{"formula": "Cr2HfCN2", "sg": "I4/mmm", "xc": "PBEsol", "remark": "not the ground state", "cell volume per atom [Å3/atom]": 9.9}
{"formula": "MnFe2Co", "sg": "P2/m, No. 10", "case": "under biaxial strain of +2% in the (001) plane", "xc": "MEAM (force field)", "strain energy Es [meV atom⁻¹]": 8.515, "average in-plane stress (σxx + σyy)/2 (tensile > 0) [GPa]": 5.686}